strontium nickel copper arsenide (Sr3Ni2Cu2As4) (P-3m1) / r²SCAN / As 4p orbital occupancy per atom: 4.4 / centroid of the occupied As 4p PDOS (EF = 0): -3.16 eV
SrPb(OH)2Br2 (Cm) / r²SCAN / shear elastic modulus: 13.1 GPa / modulus of elasticity in tension: 34.2 GPa / Poisson's ratio: 0.31 / ρ: 5.19 g cm⁻³ / B: 28.0 GPa / A^U: 0.41
potassium dysprosium yttrium selenide (K3DyY2Se6) (C2/m) / HSE06 (remark: 4f levels left out) / calculated bandgap energy: 2.8 eV
Sr-Mg-Ni compound SrMg6Ni6 (Immm) / r²SCAN / reflectance at 450 nm: 51 % / reflectance at 550 nm: 53 % / reflectance at 633 nm: 62 % / reflectance at 650 nm: 63 %
ZnGaAsS (R3m) / HSE06 / calculated lowest direct bandgap: 1.92 eV / calculated SOC-corrected band gap: 1.82 eV
Ca-Mg-Al compound CaMg2Al (Cmcm) / r²SCAN / electric field gradient Vzz at Ca: 1.98 ×10²¹ V/m² / Ca quadrupolar asymmetry parameter ηQ: 0.83 / Ca quadrupolar coupling constant CQ (absolute value): 1.95 MHz / highest-frequency Ca NQR line: 0.387 MHz / electric field gradient Vzz at Mg: 0.42 ×10²¹ V/m² / Mg quadrupolar asymmetry parameter ηQ: 0.79
lanthanum gallium selenide (La3GaSe2) (Immm) / r²SCAN+rVV10 (remark: metallic, and in good metals electrons carry most of the heat) / Pugh's ductility index (B/G): 1.84 / compressional wave velocity: 4.28 km s⁻¹ / transverse acoustic velocity: 2.40 km s⁻¹ / average elastic wave velocity vm: 2.67 km s⁻¹ / Debye characteristic temperature: 259 K / minimum lattice thermal conductivity: 0.53 W/mK
rubidium tungsten selenide (Rb2WSe4) (Pnma) / r²SCAN+rVV10 / cell volume per atom: 33 Å³ per atom
niobium cobalt arsenide (Nb4CoAs) (P4/mcc) / r²SCAN / Drude plasma energy ħΩ_p: 1.88 eV / √⟨v_F²⟩: 2.19 ×10⁵ m/s / ρλ: 33.5 ×10⁻¹⁶ Ω m² / smallest intraband plasma frequency: 1.84 eV / maximum plasma energy ħω_p: 1.96 eV / ρλ product along the best axis: 31.9 ×10⁻¹⁶ Ω m²
iron vanadium oxide (FeVO4) (Cmcm) / r²SCAN+U / electron density-of-states effective mass: 4.3 m_0 / effective density of states in the conduction band at 300 K: 2.3e+20 cm^-3 / gap to the next-higher conduction band in the same spin channel: 0.00 eV / hole effective mass mp*: 2.1 m_0 / hole DOS mass mdh: 2.1 m_0 / Nv at 300 K: 7.7e+19 cm^-3
NiCoMnS3 (P21/m) / r²SCAN+rVV10 / 46 component of the elastic stiffness tensor in Voigt notation: 18.4 GPa
Ba3La3Ti4NbO18 (R3m) / r²SCAN shifted to the HSE06 gap / energy at which direct absorption first reaches 1 per micrometre: 4.12 eV / calculated absorption onset energy minus bandgap: 0.12 eV / energy at which direct absorption first reaches 10 per micrometre: 4.58 eV / absorption coefficient at 589 nm from direct transitions: 0.00 per μm / ideal solar cell efficiency η (thickness L = 0.5 μm, direct absorption): 0.0 %
Ag-Al compound Ag7Al2 (P-3m1) / r²SCAN / position of the reflectivity dip: 500 nm / R at the reflectance dip: 36 %
Na2BaOsO5 (Immm) / r²SCAN / CBM effective mass: 1.20 m_0
C7H7Cl5Ru (P-1) / r²SCAN+rVV10 shifted to the HSE06 gap / refractive index n (λ → ∞): 1.85 / ε_inf: 3.41 / index of refraction n for 589 nm light: 1.89 / Δn (long-wavelength limit): 0.111 / 589 nm birefringence: 0.131 / Abbe number: 26
ScZrAs2 (I41/amd) / r²SCAN / formation energy: -1.5 eV/atom
La-Co compound La5Co4 (C2/m) / r²SCAN / La 5d orbital occupancy per atom: 2.4 / centroid of the occupied La 5d PDOS (EF = 0): -1.59 eV / La 4f orbital occupancy per atom: 0.2 / centroid of the occupied La 4f PDOS (EF = 0): -1.27 eV / Co 3d orbital occupancy per atom: 7.8 / centroid of the occupied Co 3d PDOS (EF = 0): -2.07 eV
rubidium sodium zinc fluoride (Rb2NaZnF6) (Fm-3m) / r²SCAN / density of electronic states at εF: 0.63 per eV per atom
thulium copper oxide (Tm2Cu2O5) (Pna21) / r²SCAN / electron effective mass me* along the b direction: 5.1 m_0 / effective electron mass in the a direction: 8.6 m_0
CaMgCu2Ge2 (P-3m1) / r²SCAN / 11 component of the elastic stiffness tensor in Voigt notation: 181 GPa / 12 component of the elastic stiffness tensor in Voigt notation: 49.6 GPa / 13 component of the elastic stiffness tensor in Voigt notation: 35.9 GPa / 33 component of the elastic stiffness tensor in Voigt notation: 101 GPa / 44 component of the elastic stiffness tensor in Voigt notation: 37.3 GPa / 14 component of the elastic stiffness tensor in Voigt notation: 10.4 GPa
BiMnSe2I (C2/m) / r²SCAN+rVV10 / total magnetic moment per atom: 0.0 Bohr magnetons per atom
Y-Pd-In-Al compound YPd4In2Al (R-3m) / r²SCAN / Y-4d N(EF) per eV per Y atom: 0.60 / Pd-4d N(EF) per eV per Pd atom: 0.21 / In-5s N(EF) per eV per In atom: 0.080 / In-5p N(EF) per eV per In atom: 0.43 / Al-3p N(EF) per eV per Al atom: 0.22
Na2CuP2O7 (P21/c) / r²SCAN / formation energy: -2.2 eV/atom
cesium potassium magnesium bromide (CsKMgBr4) (P21/m) / r²SCAN+SOC / SOC-corrected r2SCAN band gap: 4.86 eV